Compound, Space group, Case, Theory, Result, measured
tin carbide (Sn13C), "I-4m2, no. 119", under an applied pressure of 4 GPa, TASK, density of states within about 0.4 eV of the Fermi level 0.147 states/eV per atom, -
BaAlBr6, Fm-3m, -, AM05, density of states within about 0.2 eV of the Fermi level 1.307 states/eV per atom; elastic constant C11 51.09 GPa; elastic constant C12 4.56 GPa; elastic constant C44 -1.82 GPa, -
3R-niobium(IV) sulfide, -, -, RPA@r2SCAN, formation energy -1.2 eV per atom, NbS2 (phase not stated): formation enthalpy = -356 kJ/mol (298.15 K)
SrAu2Ga2 intermetallic, "P4/nmm, no. 129", under an applied pressure of 1 GPa, GGA-PBEsol, density of states within about 0.2 eV of the Fermi level 0.436 states/eV per atom, -